[r2SCAN on r2SCAN+rVV10 geometries] clean Mo(110) surface, N atom (bonded to 2 C and Mo, and to Mo of the surface; one of 2 alike) of intact adsorbed Mo(NtBu)2(NMe2)2, 0.65 nm⁻² coverage (remark: at best metastable, as a reacted form is lower): Bader charge of N (ground state) = -1.24 e, Bader charge of N (with the core hole, counting its charge) = -1.20 e, adsorbate's gain of Bader electrons with the core hole (which overstates the charge transfer) = 0.69
[r2SCAN on HSE06 geometries] HfSiO4 (I41/amd), La on Hf's site next to interstitial H, charge +2, spin 1, about C1 symmetry, nucleus: O with 1 Si at 1.66 Å and 2 Hf at 2.19 to 2.29 Å, 2.25 Å from the atom with the most spin (remark: the defect's images may have set the spin's place; in a test radical the isotropic part was over 25% off the all-electron value): isotropic ¹⁷O hyperfine coupling a = -32.4 MHz, axial ¹⁷O hyperfine coupling b (A∥ = a + 2b) = -27.6 MHz
[HSE06 hybrid DFT] wurtzite aluminum nitride (P6_3mc), Zn–vacancy complex (Zn_Al–v_Al), total spin moment of 3 μB in the +1 charge state and 2 μB in the 0 charge state (remark: the same atoms are lower as another defect; the spin is unsure; may be a broken-symmetry spin state): transition level above valence band (+1/0) = 0.51 eV, transition level below conduction band (+1/0) = 5.08 eV
[r2SCAN on HSE06 geometries] wurtzite gallium(III) nitride (P6_3mc), F–Li complex (F_N–Li_Ga), charge +1, spin 1/2, about Cs symmetry, nucleus: Ga with 4 N at 1.93 to 1.94 Å, 1.94 Å from the atom with the most spin: quadrupole coupling eQVzz/h of ⁶⁹Ga = 6.84 MHz, net spin on the atom (in its Voronoi cell) = -0.005 electrons
[LC-ωPBE-D3(BJ)/SMD//B3LYP-D4] the aqueous cleavage of the Si-N bond of Si(NH2)F2-N(SiH3)2 (a cluster model of silicon nitride) by HF with H3PO4, 3 further explicit waters, etchant at 1 mol/L, its parts already together, associative path (remark: this method missed its lab check): Gibbs energy of the reactant complex relative to the separated reactants (25 °C) = 21.7 kJ/mol, Gibbs energy of the first intermediate relative to the separated reactants (adduct, 25 °C) = -31.5 kJ/mol, Gibbs energy of the second transition state relative to the separated reactants (Si-O forms, 25 °C) = -2.8 kJ/mol, Gibbs energy of the third intermediate relative to the separated reactants (adduct, 25 °C) = -71.9 kJ/mol, Gibbs energy of the fourth transition state relative to the separated reactants (Si-N breaks, 25 °C) = -42.9 kJ/mol, Gibbs energy of the product complex relative to the separated reactants (25 °C) = -65.6 kJ/mol
[r2SCAN meta-GGA] amorphous indium gallium zinc oxide with an atomic ratio of In:Ga:Zn = 2:3:1, O atom (bonded to 3 Ga; 3.39 Å from the defect) at an O vacancy (charge 0; the missing O was bonded to 1 In, 1 Ga and 1 Zn; nearest metals In at 1.8 Å, Ga at 2.0 Å, Zn at 2.2 Å, In at 3.3 Å and In at 3.5 Å) (remark: not checked against measurements; a learned potential made the glass; includes a lasting rearrangement of the glass; with the core hole its sign may differ): initial-state O 1s binding-energy shift (relative to its element's mean in the defect-free film) = 0.41 eV, initial-state O 1s binding-energy shift (relative to the same atom without the defect) = -0.12 eV
[r2SCAN+rVV10] adsorbed Bi 6-mer on O-modified W(110) (2×1 adlayer, θ = 1/2, threefold-coordinated sites), putative global minimum, unreacted with the surface (remark: this method missed its lab check; a larger cell may hold a lower, longer shape; the flat form isn't level): energy to split into adsorbed clusters of 4 and 2 atoms = 0.03 eV
[r2SCAN meta-GGA] amorphous indium gallium zinc oxide with an atomic ratio of In:Ga:Zn = 1:3:6, O atom (bonded to 1 Ga and 3 Zn at 1.87 to 2.06 Å), sample 5, generated by quenching, no defect introduced (remark: such values missed their lab check; a learned potential made the glass; the sign means little, as η is near 1): quadrupole coupling C_Q of ¹⁷O = 1.82 MHz, field-gradient asymmetry η = 0.97